We ran DFT-PBEsol on Be1 Ni2 Si1 (P4/mmm) and found that its B_0 is 205 GPa.